First-principles data

According to DFT-PBEsol, L12-ordered CoPt₃ (-1% biaxial strain in the (110) plane) has a D(E) averaged from about 0.2 eV below to about 0.2 eV above EF of 1.330 states/eV per atom, a ⟨vF⟩ of 3.401 10⁵ m/s, a spin polarisation in the vicinity of the Fermi level of -40.99 %, a largest single-site spin moment (m_max) of 1.994 μB, a strain energy of 4.619 meV atom⁻¹ and a mean in-plane stress σ∥ (positive = tensile) of -4.681 GPa. In experiments on unstrained CoPt3 (Cu3Au type, Pm-3m), the ordered moment is 1.64 μB (for Co, atomically ordered).
According to DFT-PBEsol, intermetallic NiCo₆In (#123) (remark: without LO-TO splitting) has a highest phonon wavenumber at q = 0 (without LO–TO splitting) of 273 cm⁻¹.
According to MS-PBEl, KCdFBrCl (#8) (remark: doubtful: it includes the strain energy of another functional's geometry) has a total energy with respect to the Pm configuration with 57% unlike-atom pairs of 2.443 meV atom⁻¹.
At the DFT-PBEsol level, the strontium ruthenium nickel oxide SrRuNi₃O₈ (#166) shows a D(E) averaged from about 0.4 eV below to about 0.4 eV above EF of 0.686 states/eV per atom, a spin polarisation in the vicinity of the Fermi level of 1.47 % and a largest single-site spin moment (m_max) of 0.945 μB.
According to DFT-PBEsol, intermetallic Fe₈Hg (#139) has a net magnetization of 2.15 Bohr magnetons per atom.
At the DFT-PBEsol level, intermetallic Fe₅Pt₄Ni₄ (#87) (at 4 GPa) shows a D(E) averaged from about 0.4 eV below to about 0.4 eV above EF of 1.089 states/eV per atom, a spin polarisation in the vicinity of the Fermi level of -38.81 % and a largest single-site spin moment (m_max) of 2.716 μB.
According to DFT (r2SCAN), V3In (P4/mmm) (on the lattice of Nb3In) has a D(E) averaged from about 0.2 eV below to about 0.2 eV above EF of 1.277 states/eV per atom and a ⟨vF⟩ of 1.802 10⁵ m/s.
According to DFT-PBEsol, Co5Al (P-62m) (+1% biaxial strain in the (0001) plane) has a lattice parameter a of 4.337 Å, a lattice parameter c of 3.998 Å, a mass density of 8.203 g/cm³, an average nearest-neighbour interatomic distance of 2.462 Å, a shortest Al–neighbor distance in the first coordination shell of 2.486 Å and a longest center-to-vertex distance in the Al coordination polyhedron of 2.504 Å.